Computed values

Crystal, Symmetry, Method, Remark, Energy of mixing from LiLuRhSb and NaLuRhSb in the F-43m structure [meV/atom]
NaLi2Lu3Rh3Sb3, Imm2, AM05, doubtful: it includes the strain energy of another functional's geometry, 5.319